At the r2SCAN level, gallium monophosphide (GaP) (space group F$\bar{4}$3m) (tensile axis ∥ [110], all other σ$_{ij}$ = 0) shows a lateral strain normal to both the tensile axis and [001] at 15% elongation of 0.1 %, a lateral strain normal to both the tensile axis and [001] at 17.5% elongation of 0.2 %, a lateral strain normal to both the tensile axis and [001] at 20% elongation of 0.3 %, a lateral strain normal to both the tensile axis and [001] at 22.5% elongation of 0.4 %, a lateral strain normal to both the tensile axis and [001] at 25% elongation of 0.4 % and a lateral strain normal to both the tensile axis and [001] at 27.5% elongation of 0.4 %.
At the r2SCAN level, trisilicon tetranitride (Si$_{3}$N$_{4}$) (space group P6$_{3}$/m) (β-Si$_{3}$N$_{4}$-type lattice, compressed along [0001], other strains unconstrained) shows a transverse strain perpendicular to the loading direction and to [2$\bar{1}$$\bar{1}$0] at 0.8% compressive strain of 0.1 %, a transverse strain perpendicular to the loading direction and to [2$\bar{1}$$\bar{1}$0] at 2% compressive strain of 0.4 %, a transverse strain perpendicular to the loading direction and to [2$\bar{1}$$\bar{1}$0] at 4% compressive strain of 0.7 %, a transverse strain perpendicular to the loading direction and to [2$\bar{1}$$\bar{1}$0] at 6% compressive strain of 1.0 %, a transverse strain perpendicular to the loading direction and to [2$\bar{1}$$\bar{1}$0] at 8% compressive strain of 1.4 % and a transverse strain perpendicular to the loading direction and to [2$\bar{1}$$\bar{1}$0] at 10% compressive strain of 1.7 %.